Computed values

W substituting for Ru at the coincidence interface of RuAl(110) with Ti-terminated TiN(111), one solute atom per 1.64 nm², matched at 13:21 surface cells, rotated by 11.3°, TiN strained by 1.7% and -1.2% by r²SCAN (remark: not checked against measurements; an idealized interface, with no sites tried inside the TiN; the conductor would break within itself first) => E_seg^FS, substitutional solute from bulk RuAl to the RuAl fracture surface (negative = bound) -1.02 eV